DFT results

Task: estimate the DFT (PBEsol) result for CdSnAsSb (Cm).
Answer: K0 45 GPa

Task: estimate the PET-OMat-S (machine-learned potential) result for Hf2ZrAuN (P4/mmm).
Answer: K0 168 GPa